First-principles data

Task: estimate the DD-PBE0 on HSE06 geometries result for a substitutional Mo atom in diamond (carbon) (charge 0, spin 1, about Td symmetry, nucleus: C with 4 C at 1.52 to 1.55 Å, 3.93 Å from the atom with the most spin, mean of 12 alike).
Answer: isotropic ¹³C hyperfine coupling constant 1.35 MHz, anisotropic ¹³C HFC A_aniso (A∥ = A_iso + 2A_aniso) 0.43 MHz and Voronoi spin population of the atom 0.003 electrons

Task: estimate the PBEsol on HSE06 geometries result for an interstitial Pt atom in 4H-carborundum (4H polytype, charge +1, spin 1/2, about C1 symmetry, nucleus: C with 4 Si at 1.88 to 1.90 Å, 2.99 Å from the atom with the most spin).
Answer: isotropic ¹³C hyperfine coupling constant 20.3 MHz, anisotropic ¹³C HFC A_aniso (A∥ = A_iso + 2A_aniso) 3.69 MHz and Voronoi spin population of the atom 0.037 electrons